Computed values

At the DD-PBE0 on HSE06 geometries level, a complex of a boron dopant on a carbon site and interstitial carbon (B(C)–C(i)) in 4H-carborundum (P6_3mc) (4H polytype, charge 0, spin 1/2, on the quasi-cubic site of C, about Cs symmetry, nucleus: C with 4 Si at 1.85 to 1.89 Å, 2.8 Å from the atom with the most spin, mean of 2 alike) (remark: this charge is never the stable one) shows an isotropic ¹³C hyperfine coupling a of 18.1 MHz, an axial ¹³C hyperfine coupling b (A∥ = a + 2b) of 1.75 MHz and a net spin on the atom (in its Voronoi cell) of 0.019 electrons.